Simulation summary

r²SCAN predicts that a (0 1 0)-oriented orthorhombic BeHgZnTe<sub>3</sub> surface (space group No. 44) (8.5 Å film) has a specific surface energy of 0.3 J/m².

r²SCAN+SOC gives a neutral zinc monovacancy (site 3 of 3) in tetragonal La<sub>2</sub>CuZn<sub>4</sub>Al<sub>3</sub> (space group No. 115) (30-atom cell) a DOS within ~0.4 eV of E<sub>F</sub> of 0.486 states/eV per atom.

r²SCAN predicts that a (10-10)-oriented hexagonal MoCo<sub>5</sub> surface (space group No. 189) (3.8 Å film) has a DOS within ~0.2 eV of E<sub>F</sub> of 1.015 states/eV per atom, a spin polarization ratio near the Fermi energy of -26.94 % and a maximum local spin moment of 2.079 μ_B.

r²SCAN+rVV10 gives a neutral platinum monovacancy in orthorhombic Ti<sub>3</sub>Pt<sub>2</sub>NiSi<sub>3</sub> (space group No. 44) (36-atom cell, from the pure elements) a ΔE<sub>f</sub> of 3.4 eV.

r²SCAN+SOC gives the (100) surface of RuB (space group Immm) (8.7 Å film) (remark: doubtful: it includes the strain energy of another functional's geometry) a specific surface energy of 2.7 J/m².

r²SCAN gives a (1 0 1)-oriented tetragonal La<sub>5</sub>Cu<sub>4</sub>Zn surface (space group No. 123) (10.6 Å film) a DOS within ~0.2 eV of E<sub>F</sub> of 0.872 states/eV per atom.

HSE06 predicts that a (0 0 1)-oriented LiTiSi<sub>2</sub>O<sub>6</sub> clinopyroxene surface (space group No. 15) (5.0 Å film) has a maximum local spin moment of 0.138 μ_B.

HSE12 predicts that a (10-10)-oriented hexagonal Sc<sub>3</sub>RhGa<sub>3</sub>Si<sub>2</sub> surface (space group No. 189) (11.3 Å film) (remark: doubtful: it includes the strain energy of another functional's geometry) has a specific surface energy of 1.5 J/m².

PBEsol gives a (1 1 0)-oriented tetragonal Y<sub>3</sub>ScAg<sub>2</sub> surface (space group No. 123) (7.5 Å film) a DOS within ~0.2 eV of E<sub>F</sub> of 1.300 states/eV per atom.

vdW-DF-cx gives Ga substituting for Rh in Ti2Rh (space group I4/mmm) (1 in 9) (remark: doubtful: it includes the strain energy of another functional's geometry) a ΔE<sub>sub</sub> of 1.3 eV.

MS-PBEl gives a neutral aluminum monovacancy (next to 6 Al, 2 Ru and 4 W) in orthorhombic W<sub>2</sub>RuCuAl<sub>4</sub> (space group No. 25) (32-atom cell, from the pure elements) (remark: doubtful: it includes the strain energy of another functional's geometry) a ΔE<sub>f</sub> of 2.6 eV.

PBEsol gives a (0 0 1)-oriented monoclinic InNbO<sub>4</sub> surface (10.3 Å film) a specific surface energy of 1.3 J/m².

HSE06 predicts that Po substituting for Te in Cu2ZrSSeTe (space group P-1) (1 in 4) has a computed width of the largest electronic gap close to E<sub>F</sub> of 0.742 eV and a computed energy of the lowest unoccupied state relative to the highest occupied state of 0.742 eV.

HSEsol predicts that a (1 1 0)-oriented triclinic LiCdBO<sub>3</sub> surface (space group No. 2) (13.1 Å film) has an EA of 2.3 eV.

MVS gives Rb2K2OBr2 (space group I4/mmm) an average electron effective mass of 0.43 mₑ.

PBEsol gives a nickel dopant on a ruthenium site (site 3 of 3) in tetragonal Ru<sub>6</sub>RhAl<sub>7</sub> (space group No. 123) (16.7% Ni) a DOS within ~0.4 eV of E<sub>F</sub> of 0.608 states/eV per atom.

PBEsol predicts that monoclinic Pd<sub>5</sub>Ag<sub>7</sub> (space group No. 12) has a lowest q = 0 optical phonon frequency ν<sub>opt</sub> (minus sign if imaginary) of 57.87 cm⁻¹.

PBEsol gives a neutral cobalt monovacancy in tetragonal Mo<sub>6</sub>CoPt (space group No. 123) (32-atom cell, from the pure elements) a ΔE<sub>f</sub> of 2.8 eV.

r²SCAN+D3(BJ) gives a 2D form of rhombohedral HfZr<sub>3</sub>Se<sub>8</sub> (space group No. 166) (1 layer) an energy of cleavage of 0.3 J/m².

PET-OMat-S (machine-learned potential) gives a (1 0 0)-oriented tetragonal Pb<sub>3</sub>SnSe<sub>4</sub> surface (space group No. 139) (15.2 Å film) a specific surface energy of 0.2 J/m².

HSE12s gives N substituting for O (3-fold site) in ScIn2AlO6 (space group C2/m) (1 in 24) a computed width of the largest electronic gap close to E<sub>F</sub> of 3.568 eV, a computed energy of the lowest unoccupied state relative to the highest occupied state of 3.568 eV, a net spin magnetization integrated over the cell of 1 μ_B and a maximum local spin moment of 0.746 μ_B.

HSE06 gives a (100) slab of ScHfIr<sub>2</sub> (about 9 Å thick ({110} on the underlying cubic axes), with Cu for the outermost Ir) (remark: doubtful) a DOS within ~0.2 eV of E<sub>F</sub> of 0.562 states/eV per atom.

MACE-MPA-0 (machine-learned potential) predicts that monoclinic Cd<sub>3</sub>Zn<sub>2</sub>SeTe<sub>2</sub>S<sub>2</sub> (space group No. 6) has a G<sub>H</sub> of 16.47 GPa, a Young's modulus (Voigt–Reuss–Hill average) of 43.91 GPa, a highest zone-center phonon frequency of the computed cell of 254.3 cm⁻¹, an alloy formation enthalpy from the R3m parent compounds Cd<sub>3</sub>Zn<sub>2</sub>SeTe<sub>4</sub> and Cd<sub>3</sub>Zn<sub>2</sub>SeS<sub>4</sub> of 26.18 meV atom⁻¹, a Poisson's ratio (Voigt–Reuss–Hill average) of 0.333 and a longitudinal sound velocity v<sub>l</sub> (polycrystalline) of 3.600 km/s.

EAM (force field) predicts that orthorhombic Co<sub>2</sub>Cu<sub>3</sub>AgAl<sub>4</sub> (space group No. 38) has a G<sub>H</sub> of 36.50 GPa, a Young's modulus (Voigt–Reuss–Hill average) of 98.31 GPa, a highest zone-center phonon frequency of the computed cell of 298.0 cm⁻¹, an alloy formation enthalpy from the I4/mmm parent compounds CoCu<sub>2</sub>Al<sub>2</sub> and CoAg<sub>2</sub>Al<sub>2</sub> of 6.585 meV atom⁻¹, a Poisson's ratio (Voigt–Reuss–Hill average) of 0.347 and a longitudinal sound velocity v<sub>l</sub> (polycrystalline) of 5.051 km/s.

r²SCAN gives a (0 0 1)-oriented cubic CaInF<sub>6</sub> surface (space group No. 225) (12.9 Å film) an average nearest-neighbor distance of 2.086 Å, a vertical distance between the film's topmost and bottommost nuclei of 12.78 Å and a smallest interatomic separation of 2.058 Å.

r²SCAN+SOC gives a tantalum dopant on a vanadium site (site 2 of 4) in trigonal Nb<sub>3</sub>V<sub>8</sub>Al (space group No. 156) (1 in 24) (remark: doubtful: it includes the strain energy of another functional's geometry) a ΔE<sub>sub</sub> of 0.4 eV.

r²SCAN gives fcc NpH<sub>2</sub> (remark: not the ground state; doubtful: the cells may be in different spin or electronic states, so their differences needn't come from the stated change) a magnetic moment per atom of 1.3 μ_B/atom.

r²SCAN gives Cl3K2Rb(010) surface (space group No. 71) (9.5-Å-thick slab) a computed energy gap of 5.6 eV.

vdW-DF3-opt1 gives P substituting for Se (site 2 of 2) in Pt3Se4 (space group R-3m) (1 in 16) a ΔE<sub>sub</sub> of -0.1 eV.

HSEsol gives the (100) surface of SnGe2 (space group Imma) (8.4 Å film, hydrogen-capped) (remark: doubtful: this k-mesh is coarse for a metal) an EA of 3.5 eV.

PBEsol gives tetragonal LaSc<sub>5</sub>Rh<sub>4</sub> (space group No. 123) an elastic stiffness constant C<sub>44</sub> of 47.72 GPa, a Poisson's ratio (Voigt–Reuss–Hill average) of 0.304, a longitudinal sound velocity v<sub>l</sub> (polycrystalline) of 4.735 km/s, a polycrystalline shear wave velocity of 2.513 km/s and a Debye temperature (elastic) of 315.9 K.

r²SCAN gives a (1 0 0)-oriented orthorhombic HgS surface (space group No. 59) (4.2 Å film) a specific surface energy of 0.2 J/m².